Calculated properties

* Al₂Ba₄NbO₁₂Ta [I4/mmm]: MACE-MPA-0 (machine-learned potential) bulk modulus K 146 GPa
* ordered Mg₀.₅Zn₀.₅O [P3m1], +1.5% biaxial strain in the (0001) plane, other dimensions held: optB88-vdW lowest optical phonon frequency at Γ (imaginary shown as negative) 142.9 cm^-1
* Se₄SnV [P3̄m1]: DFT (r2SCAN) magnetic moment 0.2 μB/atom
* ordered Sn₀.₅Ge₀.₅O₂ [Cmmm], +3.6% shear strain between [001] and [010]: MACE-MPA-0 (machine-learned potential) strain energy 3.647 meV/atom, τ_shear 2.911 GPa
* Br₂O₅Ru₂Sr₃ [I4/mmm]: MACE-MPA-0 (machine-learned potential) cell volume per atom 18 Å³/atom
* α-BeI2 [Ibam], -0.8% uniaxial strain along [001]: MACE-MPA-0+D3(BJ) (machine-learned potential) strain energy 0.171 meV/atom, axial stress under uniaxial loading (tensile positive) -0.231 GPa
* La3AgAu2O6 [C2/m]: revPBE cell volume per atom 20 Å³/atom
* GaP, +4.5% shear strain between [110] and [001]: GFN1-xTB (tight binding) strain energy 7.017 meV/atom, τ_shear 2.239 GPa
* H₂LaO₄Y [Pm]: DFT (PBEsol) conduction-band effective mass 0.54 mₑ
* In₃Ni₂ [P3̄m1], +2% biaxial strain in the (0001) plane: PET-OMat-S (machine-learned potential) lowest optical phonon frequency at Γ (imaginary shown as negative) 92.50 cm^-1
* ordered Sc₀.₈Al₀.₂N [I4/mmm], at 5 GPa: CHGNet 0.3.0 (machine-learned potential) cell volume per atom 11 Å³/atom
* Ir₂NiPtSi₄ [Pm]: DFT (PBE) a 5.421 angstrom, unit cell dimension b 3.495 angstrom, unit cell dimension c 6.020 angstrom, crystal density 10.92 g/cc, mean distance to the closest neighbouring atom 2.396 angstrom, β (conventional cell) 90.19 deg